GeSi<sub>6</sub>C in Amm2, Bi<sub>Ge</sub> center, 1 in 4 by LDA -> density of electronic states g(E) within roughly 0.4 eV on either side of the Fermi level 0.139 states/eV per atom